First-principles data

According to transition-state theory on r2SCAN+rVV10, the reaction O-[C3H9Si]* + HfCl4 → O-HfCl3* + [C3H9Si]Cl at a full inhibitor layer of (dimethylamino)trimethylsilane (bound by SiMe3(NMe2) + H* → SiC3H9* + C2H7N; 0.7 per nm²) on methylated a-SiO2 slab modeling SiOCH, bearing 2.8 Si-CH3 groups and 1.4 OH groups per nm² (cell footprint 1.45 nm², gas pressure set to 10 Pa) (remark: not checked against measurements; one patch of a glass that a learned potential made; the slab may have a lower form; with estimated vibrations) has a log10 of the net rate per site in s⁻¹, ignoring competing reactions (150 °C) of -10.8, a log10 of the net rate per site in s⁻¹, ignoring competing reactions (250 °C) of -8.7 and a log10 of the net rate per site in s⁻¹, ignoring competing reactions (350 °C) of -7.3.